TM run on tetragonal SeZn(101) (No. 136), 10.4 Å film finished: ionization potential = 5.8 eV [experimental value: SeZn (F-43m): ionisation energy 6.76 eV]
HISS run on AlO3Y, (010)-oriented film, about 11 Å thick (on the ordered crystal's own axes), with Se for the outermost O finished: ionization potential = 6.2 eV
HISS+SOC run on cubic Cl6Fr2Ni(110) (No. 225), 7.3 Å film finished: ionization potential = 8.1 eV
vdW-DF-C09 run on GeRhTe3, sheet finished: ionization potential = 4.9 eV
DFT (PBEsol) run on wolframite-type ScNbO4 (P2/c), (010) surface, 5.7 Å film finished: ionization potential = 7.4 eV
PBEsol+D3(BJ) run on monoclinic AgCd2GaSe4(010) (No. 8), 10.4 Å film finished: ionization potential = 5.3 eV
DFT-LDA run on Br2FY, isolated sheet finished: ionization potential = 7.4 eV
r2SCAN+D3(BJ) run on monoclinic MoSSe3W (No. 6), isolated sheet, 2 layers (remark: doubtful) finished: ionization potential = 5.6 eV